Computed values

Q: What does harmonic transition-state theory on rev-vdW-DF2 give for the reaction Ir(C2H4)2(Cp)* → Ir(C2H4)2* + (Cp)* on Ir(111) precovered with 5.6 CO per nm² (periodic surface cell of 1.61 square nanometres) (remark: this method missed its lab check on clean surfaces' barriers; DFT didn't follow the whole path; may be too fast, as any rise to the separated fragments isn't counted)?
A: The log10 of the forward rate constant in s⁻¹ (200 °C) is 3.3, the log10 of the forward rate constant in s⁻¹ (300 °C) is 4.7 and the log10 of the forward rate constant in s⁻¹ (400 °C) is 5.7.

Q: What does harmonic transition-state theory on rev-vdW-DF2 give for CHCCHCCO* → CHCCHC* + CO* on Rh(100) (remark: this method missed its lab check on barriers)?
A: The log10 of the forward rate constant in s⁻¹ (200 °C) is 8.1, the log10 of the forward rate constant in s⁻¹ (300 °C) is 9.0, the log10 of the forward rate constant in s⁻¹ (400 °C) is 9.6, the log10 of the backward rate constant in s⁻¹ (300 °C, per site at unit coverages) is 1.0 and the log10 of the reaction probability per collision from the gas (300 °C) is 0.0.

Q: What does harmonic transition-state theory on rev-vdW-DF2 give for the reaction Mo((CH3)3CN)2(N(CH3)2)2* + H* → Mo((CH3)3CN)2(N(CH3)2)* + HN(CH3)2* on Mo(321) precovered with 7.8 H per nm² (periodic surface cell of 1.67 square nanometres) (remark: this method missed its lab check on clean surfaces' barriers; the barrier may be too low, as DFT didn't follow the whole path; DFT didn't follow the whole path; may be too fast, as any rise to the separated fragments isn't counted)?
A: The log10 of the forward rate constant in s⁻¹ (200 °C, per site at unit coverages) is -1.4, the log10 of the forward rate constant in s⁻¹ (300 °C, per site at unit coverages) is 1.2 and the log10 of the forward rate constant in s⁻¹ (400 °C, per site at unit coverages) is 3.0.

Q: What does harmonic transition-state theory on r2SCAN+rVV10//rev-vdW-DF2 give for the reaction Ni(tmeda)Cl2* → Ni(CH3N(CH2)CH2CH2N(CH3)CH3)Cl2* + H* on Al/Ni-terminated NiAl(110) precovered with 3.0 CH3CH(CH2)CH3 per nm² (1.64 nm² cell, tmeda: tetramethylethylenediamine) (remark: the same calculation in rev-vdW-DF2 missed its lab check on clean surfaces' barriers; the barrier may be far too high, as the path may not begin at the reactant's lowest pose; the barrier may be too low, as DFT didn't follow the whole path; may be too fast, as any rise to the separated fragments isn't counted; may be bound too weakly, as this method favours another spin)?
A: The log10 of the forward rate constant in s⁻¹ (200 °C) is -3.5, the log10 of the forward rate constant in s⁻¹ (300 °C) is -0.8, the log10 of the forward rate constant in s⁻¹ (400 °C) is 1.1 and the log10 of the reaction probability per collision from the gas (300 °C, if the layer doesn't block it) is -10.5.

Q: What does harmonic transition-state theory on rev-vdW-DF2 give for the reaction Ru(cymene)(chd)* → Ru(chd)* + cymene* on Ru(10-11) (chd: 1,3-cyclohexadiene, cymene: p-cymene) (remark: this method missed its lab check on barriers; the program warned about an electronic state; the path may rise further; only an estimate, as no saddle converged)?
A: The log10 of the forward rate constant in s⁻¹ (200 °C) is -1.5, the log10 of the forward rate constant in s⁻¹ (300 °C) is 1.0, the log10 of the forward rate constant in s⁻¹ (400 °C) is 2.8 and the log10 of the reaction probability per collision from the gas (300 °C) is -0.2.

Q: What does harmonic transition-state theory on r2SCAN+rVV10//rev-vdW-DF2 give for the step in which adsorbed CH3NC(CH3)NCH and adsorbed O react to give adsorbed CH3NC(CH3)NC and adsorbed OH on Co(0001) (remark: the same calculation in rev-vdW-DF2 missed its lab check on barriers)?
A: The log10 of the forward rate constant in s⁻¹ (200 °C, per site at unit coverages) is 1.3, the log10 of the forward rate constant in s⁻¹ (300 °C, per site at unit coverages) is 3.4, the log10 of the forward rate constant in s⁻¹ (400 °C, per site at unit coverages) is 4.9 and the log10 of the backward rate constant in s⁻¹ (300 °C, per site at unit coverages) is 3.1.